Computed values

With r2SCAN+rVV10, we obtain for pseudomorphic zinc on a bare ZrN (100) surface (1 monolayer) a work function Φ of 4.40 eV, a d_min(first layer–N_sub) of 2.24 Å, a q_Bader per atom (first layer) of -0.14 e and an unsigned Hirshfeld spin moment per atom in the outermost layer of 0.00 μB. Calculations on the reaction Hf(NMe2)4 → Hf(NMe2)3* + NMe2* (Hf(NMe2)4 = tetrakis(dimethylamido)hafnium) at a full inhibitor layer of trimethoxy(propyl)silane (bound by Si(nPr)(OMe)3 → SiC5H13O2* + CH2O* + ½ H2; 2.0 per nm²) on clean Mo(110) (1.54 nm² cell) with r2SCAN+rVV10 (remark: an unconfirmed saddle; the inhibitors move aside, over an unknown barrier) yield a QTAIM charge of the reacting Mo atom at the transition state of 0.29 e, a QTAIM charge of the reacting Hf atom at the transition state of 2.46 e and a QTAIM charge of the reacting N atom at the transition state of -1.14 e. With r2SCAN+rVV10, we obtain for Al in place of Hf paired with a vacancy of O at the 180° domain wall on (010) in polar orthorhombic (Pca21) Hf0.5Zr0.5O2 (with the tetragonal pattern kept and the polar layers in register, cations ordered in planes that alternate along c, charge +1, defect at (0, 0, 0) and (-0.25, -0.25, 0.25) of the non-polar parent's cell, 3-fold O site, one defect per 53 Å² of wall, wall moving with oxygen staying in its cation tetrahedron) (remark: not checked against measurements) a total barrier to moving the same area of domain wall with no defect present of 0.141 eV. Calculations on the F⁻ + AlOF⁺ ion-pair channel of gas-phase AlOF2 under electron impact with PBE0-D3(BJ)//ωB97X-D3(BJ) (remark: not checked against measurements) yield a thermochemical onset at 0 K of 11.89 eV. Calculations on SiH(NMe2)3 adsorbed on bare C54-TiSi2(001) (coverage 0.64 per nm², intact) with r2SCAN+rVV10 (remark: the thin slab distorts; the surface is metastable, as it has a lower form) yield an adsorption-induced deformation energy of the surface of 0.03 eV, an adsorbate preparation energy of 0.13 eV, an interaction energy between the deformed adsorbate and the deformed surface of -1.47 eV and a dispersion component of the adsorption energy from the nonlocal correlation functional of -0.63 eV. Calculations on LiPdAl2 (Fm-3m) with PBEsol + Boltzmann transport with electron-phonon scattering (remark: the same calculation in r2SCAN missed its lab check) yield a resistivity due to electron-phonon scattering at 295 K of 5.74 μΩ·cm and an electron mean free path λ at 295 K, from the ρλ product and the phonon-limited resistivity of 18.6 nm. With B3LYP-D4/C-PCM, we obtain for the first transition state in the aqueous oxidation of the Si-Si bond of SiH(OH)-SiH2 in the ring SiH(OH)(SiH2)4 (a cluster model of amorphous silicon) by peracetic acid (3 further explicit waters, etchant at 1 mol/L, multistep oxidation; at this point: Si-O forms) a Si–Si_LG distance (LG: leaving group) of 2.349 Å, a magnitude of the imaginary vibrational frequency of 51 cm-1, a length of the forming Si–O bond of 2.185 Å and an angle between the incoming and leaving groups at the reaction center of 81 deg. With r2SCAN+rVV10, we obtain for wurtzite-structure Al0.67Sc0.33N with 8.33% of its cation sites occupied by B ((0001) film at -2% biaxial strain, one quasi-random Al28Sc16B4N48 cell) a density of 3.433 g/cm^3, an effective polar-mode frequency perpendicular to the c-axis of 615 cm-1 and an effective frequency of polar phonons polarised along c of 465 cm-1. With HSE06 + transition-state theory with r2SCAN prefactors, we obtain for oxygen vacancy (V_O) in amorphous indium gallium zinc oxide with In:Ga:Zn = 5:1:6 (162-atom sample no. 4) (remark: a learned potential made the glass; not checked against measurements) a lg(D / cm² s⁻¹) at 100 °C, Fermi level at E_C, with trapping at charge 0 of -18.7, a lg(D / cm² s⁻¹) at 200 °C, Fermi level at E_C, with trapping at charge 0 of -15.0, a lg(D / cm² s⁻¹) at 300 °C, Fermi level at E_C, with trapping at charge 0 of -12.6 and a lg(D / cm² s⁻¹) at 400 °C, Fermi level at E_C, with trapping at charge 0 of -10.9. Calculations on a free-standing (100) film of 6 cation layers cut from antipolar orthorhombic (Pbca) ZrO2 (indexed on a 10.1 × 5.3 × 5.1 Å cell, with 4 H2O taken up on each face per 27 Å² cell) with LDA on r2SCAN+rVV10 geometries (remark: the same calculation in r2SCAN+rVV10 missed its lab check) yield an E_surf (mean of both faces, relative to the crystal and free H2O at 0 K) of -1.76 J/m^2 and an adsorption energy per H2O relative to the bare film (negative if favorable) of -1.551 eV. Calculations on gaseous TaF5(OMe2)⁻ (doublet, anion of: (dimethyl ether)pentafluorotantalum) with ωB97X-D3(BJ) yield a center-to-ligand d_min(Ta–F) of 1.925 Å, a longest Ta–F distance from the central atom to a ligand of 2.015 Å, a distance between Ta and O of 2.309 Å, a min ∠F-Ta-F of 90 deg, a θ_max(F–Ta–F) of 176 deg and a smallest ∠(F–Ta–O) of 78 deg. Calculations on the gas-phase dissociative ionization e⁻ + BH2(OMe) → BH(OMe)⁺ + H + 2 e⁻ with B2GP-PLYP-D3(BJ)//ωB97X-D3(BJ) (remark: not checked against measurements) yield a thermochemical onset at 0 K of 10.63 eV. Calculations on Mo diffusing by the vacancy mechanism in TiB2 (P6/mmm) (on Ti's site, paired with a vacancy of Ti, rich limits set by the pure elements or spontaneous vacancies, ignoring other compounds) with DFT (r2SCAN) (remark: this method missed its lab check; may not be converged with the cell's size; diffusion in real samples may be far faster) yield a diffusion activation energy at the equilibrium vacancy concentration under Ti-rich conditions of 11.94 eV and a diffusion activation energy at the equilibrium vacancy concentration under B-rich conditions of 8.58 eV. Calculations on a single gas-phase pair of neutral Li and Ni atoms (lowest electronic state found, positive if the Ni end is positive) with scalar-relativistic r2SCAN yield a dipole moment at a separation of 1.3 Å of -2.44 D, a dipole moment at a separation of 1.4 Å of -3.31 D, a dipole moment at a separation of 1.5 Å of -3.32 D, a dipole moment at a separation of 1.6 Å of -3.38 D and a dipole moment at a separation of 1.8 Å of -3.62 D. Calculations on a free-standing 0.59 nm thick (101) film of MoSi2 (I4/mmm) (6 atomic layers, both faces Si-terminated and cut 0.99 Å above the next Mo layer) with RPBE on rescaled r2SCAN geometries yield a density of states at the Fermi level of 0.500 states/(eV atom). Calculations on wurtzite GaN with B on 16.7% of the cation sites ((0001) film at +2% biaxial strain, one quasi-random Ga40B8N48 cell, single domain) with r2SCAN+rVV10 (remark: not checked against measurements) yield a stiffness matrix element C11 of 347 GPa, a stiffness matrix element C12 of 108 GPa, a stiffness matrix element C13 of 97 GPa, a stiffness matrix element C33 of 408 GPa and a stiffness matrix element C44 of 111 GPa. With DD-PBE0 on HSE06 geometries, we obtain for C on Si's site next to S on Si's site in diamond cubic Si (Fd-3m) (charge +1, spin 1/2, about C3v symmetry, nucleus: S with 3 Si at 2.30 to 2.31 Å, part of the defect, 3.21 Å from the atom with the most spin) (remark: sensitive to the k-mesh; the isotropic part lacks core polarization) a ³³S hfcc a_iso of 27.3 MHz and a ³³S axial hyperfine coupling constant b (where A∥ = a + 2b) of 0.80 MHz. With ωB97M-V/SMD//B3LYP-D4, we obtain for the intermediate of the aqueous Si(OH)3-OSi(OH)3 + HF2⁻ reaction (Si–O cleavage, SiO2 cluster model) (2 further explicit waters, etchant at 1 mol/L, associative path; at this point: adduct) a WBI of the Si–O bond to the leaving group of 0.66, an IAO-derived charge of the silicon center of 1.92 e, an IAO charge on the leaving O of -1.03 e and a Wiberg bond index (WBI) for the new Si-F bond of 0.46. Calculations on the gas-phase dissociation GeEtCl → GeEt + Cl with CCSD(T)//ωB97X-D3(BJ) (remark: not checked against measurements) yield a bond cleavage energy at 0 K of 4.13 eV. With DFT (r2SCAN), we obtain for Si3N4 (P6_3/m) (β-Si3N4-type structure, in shear on (10-10) along [-12-10], other stresses relaxed) (remark: past the peak, where the crystal may have given way) a d(Si–N) of the most stretched bond at shear strain γ = 27.1% of 1.816 Å. Calculations on a C atom (bonded to 3 H and C; the higher in binding energy of 2 such; one of 2 alike) of gaseous N,N'-diisopropylformamidine (HiPr-fmd) (isolated molecule) with r2SCAN ΔSCF on r2SCAN+rVV10 geometries yield an E_B(C 1s) (E_vac = 0, calibrated to one experimental line) of 290.22 eV, an E_B(C 1s) − E_B(C 1s of C bonded to 4 H in gas-phase CH4) of -0.62 eV, an initial-state component of the C 1s binding energy shift with respect to C coordinated by 4 H atoms in gaseous CH4 of 0.13 eV and a final-state effect on the C 1s core-electron binding energy shift from C bonded to 4 H in gaseous CH4 of -0.75 eV. With PBEsol ΔSCF on r2SCAN geometries, we obtain for Ag on Zn's site next to a vacancy of O in wurtzite ZnO (P63mc) (charge -1, atom: O with 3 Zn at 1.93 to 1.94 Å and 1 Ag at 2.36 Å, 2.4 Å from the defect) (remark: such values missed their lab check) an O 1s core-level shift relative to the perfect crystal of -1.00 eV. With r2SCAN+rVV10, we obtain for an isolated slab with 6 metal-atom layers built from bulk P21/c Hf0.5Zr0.5O2 in the (010) orientation (Hf and Zr in alternate planes, with 1 NH3 taken up on each face per 27 Å² cell) (remark: not checked against measurements; sensitive to the arrangement of H; the k-mesh can miss a band edge) an ionisation energy I measured to the upper of the slab's two vacuum levels of 6.25 eV, an ionization potential (IP) at the face with the lower vacuum level of 6.21 eV, an electron affinity χ on the side with the higher vacuum level of 2.24 eV, an electron affinity (E_vac − E_C), lower-E_vac surface of 2.20 eV and a calculated band-gap energy (counting any surface states) of 4.01 eV. With ωB97M-V//r2SCAN+rVV10, we obtain for the etch step (*O)3SiF + HF(g) + H2O(g) → (*O)2SiF2 + *OH + H2O(g) (HF breaking the Si-O back bond, with H2O as the proton's relay) on amorphous SiO2 with 4.1 OH per nm² (at a site where one Si atom starts bonded to F at 1.59, O at 1.60, O at 1.62, O at 1.63 Å, 1.45 nm² cell) (remark: not checked against measurements; one patch of a glass that a learned potential made; one site of one small amorphous model; the reference surface relaxed to a lower form; the surface is metastable, as it has a lower form) a combined adsorption energy of the two reactant molecules before reaction (negative = exothermic) of -1.21 eV, a reaction energy from the separated reactants to the separated products of -1.05 eV, a reaction energy from the separated reactants to the separated products, at the best site found of -1.61 eV and an energy of reaction from the isolated reactants to the adsorbed products, without desorption of -1.62 eV. Calculations on Cl at an interstitial site in 2H-WSe2 with hybrid DFT (HSE06) yield a shortest Cl–Se bond length, q = +1 of 2.24 Å and a shortest Cl–Se bond length, q = -1 of 2.71 Å. With ωB97M-V//ωB97X-D3(BJ), we obtain for the gas-phase reaction e + PdBr → Br⁺ + Pd + 2e (remark: not checked against measurements; includes a large, rough spin-orbit shift) a thermochemical onset at 0 K of 13.98 eV. With DFT (PBEsol), we obtain for Zn replacing Ga in β-Ga2O3 (C2/m) (tetrahedral Ga site, charge -1) a smallest eigenvalue of the on-site force-constant matrix of Zn of 10.4 eV/Å², an on-site force constant of Zn along the intermediate principal axis of 13.6 eV/Å² and an on-site IFC of Zn (stiffest axis) of 15.1 eV/Å². Calculations on polar o-phase (Pca21) HfO2 containing uncompensated O vacancies at a site concentration of 3.12% (stress-free, Hf32O62 cell) with HSE06 on r2SCAN+rVV10 geometries (remark: not checked against measurements) yield a calculated band-gap energy (counting any defect levels) of 2.17 eV. With hybrid DFT (HSE06), we obtain for La on Mo's site in 2H-MoSe2 (P63/mmc) (with the pure elements as reservoirs) (remark: not converged with the cell's size; a hybrid suits this metal reservoir poorly; not checked against measurements) a formation energy at the VBM for charge state 0 of 1.33 eV. Calculations on freestanding 2H-WS2 (monolayer, 2% biaxial tensile strain) with one S interstitial inside the sheet with hybrid DFT (HSE06) (remark: the same atoms are lower as another defect; such sites, shapes and spins missed their lab check) yield a N_↑ − N_↓ (q = +1) of 1 μB, a N_↑ − N_↓ (q = 0) of 0.0 μB, a N_↑ − N_↓ (q = -1) of 1 μB and a N_↑ − N_↓ (q = -2) of 0.0 μB. With LAK on r2SCAN geometries, we obtain for SiGe (F-43m) at 6.25% Tl occupancy of the Si site (1.5×10²¹ Tl atoms per cm³) (ordered alloy, periodic array of neutral dopants, at the undoped r2SCAN lattice, no spin-orbit coupling) (remark: not checked against measurements) a Fermi level position below the valence band maximum of 0.375 eV and a CBM position above E_F of 1.215 eV. Calculations on the antiphase boundary on (110) in AlAs (F-43m) (after sliding sideways from the ideal structure, under 2% tensile biaxial strain in the plane, repeated every 30 Å) with HSE06 on r2SCAN geometries (remark: not checked against measurements) yield a calculated decrease in band gap of 0.494 eV, a valence-band offset relative to the perfect crystal (positive when the edge is higher) of 0.415 eV, a conduction band offset relative to the perfect crystal (positive upward) of -0.079 eV and a calculated energy gap E_g of the pristine crystal (no fault) of 1.956 eV.